Computed values

We ran PBEsol+D3(BJ) on the Bi_Ge defect in orthorhombic CuCdGe (Ima2) (1 out of 8) (remark: doubtful: it includes the strain energy of another functional's geometry) and found that its substitution energy is 0.24 eV.
We ran r2SCAN meta-GGA on the Zn_Ga defect in orthorhombic ordered AgGaTe0.5Se1.5 (Fmm2) (1 out of 8) and found that its substitution energy is 0.15 eV.
When Cl substituting for Se in Hf2ZrS5Se (P3m1) (1 in 4) is calculated with PBE+D3(BJ), the substitution energy is -0.65 eV.
When the P_C defect (site 6 of 6) in trigonal ZrSiC2 (P3m1) (1 out of 18) is calculated with DFT (PBE) (remark: doubtful: it includes the strain energy of another functional's geometry), the substitution energy is -0.90 eV.
When Sn substituting for Al (site 1 of 3) in GaAlAs2 (P1) (1 in 6) is calculated with WC (remark: doubtful: it includes the strain energy of another functional's geometry), the substitution energy is 1.58 eV.
When the Se_Sb defect (site 3 of 6) in trigonal ordered In0.5Al0.5Sb (P3m1) (1 out of 18) is calculated with r2SCAN meta-GGA (remark: doubtful: it includes the strain energy of another functional's geometry), the substitution energy is -0.10 eV.
When the Se_Br defect in a sheet of ordered YCI0.5Br0.5 (1 out of 4) is calculated with MACE-MPA-0 (machine-learned potential), the substitution energy is 0.97 eV.
We ran DFT (PBEsol) on the W_Mo defect in rhombohedral MoLiC2 (R-3m) (1 out of 7) and found that its substitution energy is -0.15 eV.
When the Pb_Sb defect (site 1 of 2) in hexagonal GeSb4Te7 (1 out of 16) is calculated with rev-vdW-DF2, the substitution energy is -0.28 eV.
When Ti substituting for Ta in TaNbN2 (Imm2) (1 in 9) is calculated with SevenNet-l3i5 (machine-learned potential), the substitution energy is -0.82 eV.
When the O_N defect (next to 3 Hf and 3 Zr) in rhombohedral Zr2Hf2CN3 (R-3m) (1 out of 12) is calculated with DFT (PBE), the substitution energy is -1.50 eV.
When the Cd_Cu defect (site 2 of 2) in kesterite-type SnZnCu2S4 (1 out of 8) is calculated with DFT-LDA (remark: doubtful: it includes the strain energy of another functional's geometry), the substitution energy is 0.24 eV.
We ran MACE-MPA-0 (machine-learned potential) on the Ge_Al defect in tetragonal ordered AlAs0.5P0.5 (P-4m2) (1 out of 16) and found that its substitution energy is 1.28 eV.
When the Co_Pd defect in monoclinic PdPt5Si3 (C2) (1 out of 4) is calculated with PET-OMat-S (machine-learned potential), the substitution energy is 0.43 eV.
When the Ag_Cu defect in theta-CuAl2 (I4/mcm) (1 out of 8) is calculated with SCAN (remark: doubtful: it includes the strain energy of another functional's geometry), the substitution energy is 0.84 eV.
When C substituting for Ge (site 4 of 4) in SiGe (P1) (1 in 16) is calculated with PET-OMAD-S (machine-learned potential), the substitution energy is 1.26 eV.